Calculated properties

## AuGaMg2Sr in I4mm, tetragonal, neutral Au-on-Ga antisite defect, 25-atom simulation cell, with respect to the elemental phases
r2SCAN+D4 results
formation enthalpy: -0.78 eV

## PPtRu(110) surface in F-43m, cubic, 3.9 Å slab
r2SCAN+SOC results
near-Fermi-level density of states (DOS, window half-width ≈ 0.2 eV): 1.132 states/eV per atom

## BiNi2Sc4Zr in Fmmm, orthorhombic, Bi-site Sn, substitution level 1/4
PBEsol results
substitution energy: -0.08 eV

## BrI2KSr in Cmcm, orthorhombic, neutral Sr-on-I antisite defect, 30-atom simulation cell, with respect to the elemental phases
PBEsol results
formation enthalpy: 5.02 eV

## AgBaF5 in P-1, triclinic, neutral missing F atom (site 3 of 5), 28-atom simulation cell, with respect to the elemental phases
rMS-RPBEl results
remark: doubtful: it includes the strain energy of another functional's geometry
formation enthalpy: 1.42 eV

## CuDySb2 in P4/nmm, tetragonal, neutral Cu-on-Sb antisite defect (8-fold site), 32-atom simulation cell, with respect to the elemental phases
PBEsol results
remark: doubtful
formation enthalpy: 0.85 eV

## CdGeO4Zn in I2_12_12_1, orthorhombic, neutral Ge self-interstitial, 28-atom simulation cell, with respect to the elemental phases
MACE-MPA-0 (machine-learned potential) results
formation enthalpy: 2.74 eV

## ordered Ba0.75Ca0.25 in C2/m, monoclinic, Ca-site Hf, substitution level 1/8
PBEsol results
substitution energy: 2.44 eV

## IrRh3Cu3 in P63/m, neutral Rh vacancy, 28-atom cell
PBEsol results
near-Fermi-level density of states (DOS, window half-width ≈ 0.4 eV): 1.036 states/eV per atom

## Pd3S8V2 in P-3m1, trigonal
rVV10 results
min. optical phonon freq. at Γ (imag. as negative): 73.52 cm-1

## AgAuCs2Te2(11-20) surface in P-6m2, hexagonal, 7.1 Å slab
r2SCAN results
mean nearest-neighbour (NN) spacing: 3.004 Å
film thickness t from the outermost nuclear positions: 5.197 Å
minimum nearest-neighbour distance: 2.619 Å

## BrN3Pb(010) surface in Pnma, orthorhombic, 4.2 Å slab
r2SCAN results
electron affinity: 3.21 eV